DFT results

According to r2SCAN-D4/SMD//B3LYP-D4, the aqueous reaction HF + SiF2(OH)(GeH3) → SiF3(OH) + GeH4 (undissociated molecules at 1 mol/L in pure water, no explicit solvent) (remark: checked against only a few measurements; the continuum hydrates HF too weakly) has a Gibbs energy of reaction at 25 °C of -132.4 kJ/mol.
According to ωB97M-V//r2SCAN+rVV10, RuCp2 adsorbed on β-Si3N4(0001) with 6.0 Cl and 6.0 NH per nm² (molecularly adsorbed at 0.67 per nm²) (remark: not checked against measurements) has an adsorption energy (negative if bound) of -0.49 eV.
According to LAK with a full core hole on r2SCAN geometries, an O atom (neighbours Zn at 1.87 Å (which has 3 O), Zn at 1.89 Å (4 O), Zn at 1.89 Å (4 O), Zn at 2.20 Å (5 O); 3.66 Å from the defect) at an O vacancy (charge +2; the missing O was bonded to 4 Zn; nearest metals Zn at 2.3 Å, Zn at 2.4 Å, Zn at 2.6 Å, Zn at 3.3 Å and Zn at 3.4 Å) in a-GaZnO (Ga:Zn = 1:5) (remark: such values missed their lab check; a learned potential made the glass) has a shift of the onset of the O K-edge absorption (relative to the same atom without the defect) of -0.39 eV and a shift of the centroid of the O K-edge absorption (relative to the same atom without the defect) of -0.13 eV.
At the DFT (PBEsol) level, rock-salt MgO with 4 Be for Mg in 16 formula units (one quasi-random cell, (111) film clamped to the lattice of NbN, space group P1, pseudocubic axes a ≤ b ≤ c) (remark: not checked against measurements; the rock-salt cell is probably only metastable; the rock-salt cell is far from its ideal form; for one orientation of the dopants; the film keeps a shear from its dopants' order) shows a lattice constant a of 4.255 Å, a lattice constant b of 4.272 Å and a lattice constant c of 4.460 Å.